PBEsol run on V₂MoO₆ in P4₂/mnm finished: electronic density of states near the Fermi level (within about 0.4 eV) = 0.599 states/eV per atom
r2SCAN run on Ni₇Au₂ in P3̄1m, copper atom occupying a nickel lattice site (next to 6 Au and 6 Ni), substituted fraction x = 1/21 finished: electronic density of states near the Fermi level (within about 0.4 eV) = 1.073 states/eV per atom, spin polarization ratio near the Fermi energy = -69.34 %, total spin moment per cell = 14.84 Bohr magnetons, maximum atom-resolved spin moment = 0.838 Bohr magnetons